DFT results

Sn₂CdBeSb₂As₂ (Fmm2, orthorhombic)
functional: HSE06
calculated band gap: 0.00 eV